Calculated properties

* 2H-SiC, +1.5% isotropic strain within the (10-10) plane: GFN1-xTB (tight binding) ΔE vs. the undeformed cell 7.125 meV per atom, mean in-plane stress (negative in compression) 6.620 GPa
* potassium zirconium tungsten oxide K2ZrWO6 in P4/mmm, -0.8% isotropic strain within the (100) plane: PET-MAD-S 1.6 (machine-learned potential) ΔE vs. the undeformed cell 1.949 meV per atom, mean in-plane stress (negative in compression) -2.986 GPa
* TiNbAlC in P-3m1, +2.4% uniaxial strain along [1-100]: DFT-PBEsol ΔE vs. the undeformed cell 7.077 meV per atom, uniaxial normal stress (compression negative) 6.600 GPa
* indium selenide In6Se7 in P21/m, -1% strain applied along the [100] axis: PET-OMAD-S (machine-learned potential) ΔE vs. the undeformed cell 0.324 meV per atom, uniaxial normal stress (compression negative) -0.448 GPa
* rock-salt ScN in Fm-3m, +2% biaxial strain in the (001) plane, other dimensions held: SevenNet-l3i5 (machine-learned potential) ΔE vs. the undeformed cell 12.73 meV per atom, mean in-plane stress (negative in compression) 8.354 GPa
* ordered Hf0.75Zr0.25O2 in Amm2, +1.5% biaxial (001) strain at constant perpendicular cell length: PET-OMat-S+D3(BJ) (machine-learned potential) ΔE vs. the undeformed cell 9.127 meV per atom, mean in-plane stress (negative in compression) 8.530 GPa
* ordered Ge0.375Si0.625 in Cm, +2% strain applied along the [100] axis: DFT (LDA) ΔE vs. the undeformed cell 4.231 meV per atom, uniaxial normal stress (compression negative) 3.269 GPa
* sinoite (Si2N2O), +1% isotropic strain within the (001) plane: MACE-MPA-0 (machine-learned potential) ΔE vs. the undeformed cell 2.597 meV per atom, mean in-plane stress (negative in compression) 3.438 GPa
* lithium mercury phosphide LiHgP in F-43m, +3% isotropic strain within the (111) plane: DFT (LDA) ΔE vs. the undeformed cell 12.76 meV per atom, mean in-plane stress (negative in compression) 3.641 GPa
* ordered AlAs0.5P0.5 in R3m, +1.5% isotropic strain within the (11-20) plane: DFT-PBEsol ΔE vs. the undeformed cell 4.751 meV per atom, mean in-plane stress (negative in compression) 2.361 GPa
* intermetallic Hf2Au in I4/mmm, -0.75% strain applied along the [100] axis: PET-OMat-S (machine-learned potential) ΔE vs. the undeformed cell 0.454 meV per atom, uniaxial normal stress (compression negative) -0.962 GPa
* ordered Hf0.25Ti0.75N in Cmmm, +3% isotropic strain within the (100) plane: GFN1-xTB (tight binding) ΔE vs. the undeformed cell 22.01 meV per atom, mean in-plane stress (negative in compression) 11.10 GPa
* rubidium lead oxide Rb2PbO3 in Cmcm, +0.8% strain applied along the [100] axis: DFT-PBEsol ΔE vs. the undeformed cell 0.167 meV per atom, uniaxial normal stress (compression negative) 0.456 GPa
* ordered WS1.5Se0.5, sheet, uniaxial strain of +1.5% parallel to the shortest primitive vector, no Poisson relaxation: MACE-MPA-0 (machine-learned potential) ΔE vs. the undeformed cell 2.635 meV per atom, σ_2D (uniaxial, tensile positive) 1.858 N/m
* strontium hafnium titanium oxide Sr2HfTiO6 in Amm2, +2.4% strain applied along the [100] axis: DFT-PBEsol ΔE vs. the undeformed cell 5.947 meV per atom, uniaxial normal stress (compression negative) 6.232 GPa
* molybdenum thallium telluride Mo3TlTe3 in P63/m, +0.75% strain applied along the [11-20] axis: PET-OMat-S (machine-learned potential) ΔE vs. the undeformed cell 0.134 meV per atom, uniaxial normal stress (compression negative) 0.209 GPa
* BaLiAgGeSe4 in I-4, +3% uniaxial strain along [001], other dimensions held: DFT-PBEsol ΔE vs. the undeformed cell 2.883 meV per atom, uniaxial normal stress (compression negative) 1.175 GPa
* intermetallic Pd3AuSn2 in P-3m1, +1% strain applied along the [1-100] axis: PET-OMat-S (machine-learned potential) ΔE vs. the undeformed cell 0.303 meV per atom, uniaxial normal stress (compression negative) 0.550 GPa
* trigonal Te, +1.5% biaxial (10-10) strain at constant perpendicular cell length: DFT-PBE ΔE vs. the undeformed cell 2.934 meV per atom, mean in-plane stress (negative in compression) 0.878 GPa
* monoclinic AgO, -0.8% isotropic strain within the (001) plane: WC (remark: doubtful) ΔE vs. the undeformed cell 0.548 meV per atom, mean in-plane stress (negative in compression) -0.839 GPa
* Cd3Mg4S4Se3 in R3m, -1.2% isotropic strain within the (11-20) plane: PET-OMat-S (machine-learned potential) ΔE vs. the undeformed cell 1.823 meV per atom, mean in-plane stress (negative in compression) -0.943 GPa
* Pb3SnSeTe3 in P4/mmm, +1% strain applied along the [110] axis: SCAN ΔE vs. the undeformed cell 1.131 meV per atom, uniaxial normal stress (compression negative) 1.135 GPa
* tungsten molybdenum chromium nitride W2MoCrN4 in P-3m1, uniaxial ε_[0001] = -3%, ε_⊥ = 0: SevenNet-0 (machine-learned potential) ΔE vs. the undeformed cell 18.82 meV per atom, uniaxial normal stress (compression negative) -19.40 GPa
* In5Ga3Te3Se5 in Cm, -2% strain applied along the [010] axis: SevenNet-l3i5+D3(BJ) (machine-learned potential) ΔE vs. the undeformed cell 1.489 meV per atom, uniaxial normal stress (compression negative) -0.794 GPa